Calculated properties

DFT (r2SCAN) gives a B substitutional neighboring O in an interstitial position in Ge (at the measured lattice, charge -1, C1 but nearly Cs symmetry, local vibrational mode: the 3rd highest of 5, mainly a stretch of Ge-B) an isotopic shift Δν in the harmonic approximation (¹⁰B relative to ¹¹B at the B atom of the defect) of 24.1 cm⁻¹ and a Δω_harm (¹⁶O → ¹⁸O at the defect O) of -0.6 cm⁻¹.